Computed values

When CaAuZn2Al (space group Imm2) is calculated with r²SCAN, the shear elastic modulus is 22.1 GPa, the Young's modulus E is 60.1 GPa, the Poisson's ratio ν is 0.36, the D_calc is 6.76 g/cc, the modulus of hydrostatic compression is 71.5 GPa and the universal anisotropy is 1.3.
We ran r²SCAN on ScNi8P2 (space group C2/m) and found that its shear elastic modulus is 74.8 GPa, its Young's modulus E is 199 GPa, its Poisson's ratio ν is 0.33, its D_calc is 7.51 g/cc, its modulus of hydrostatic compression is 198 GPa and its universal anisotropy is 0.80.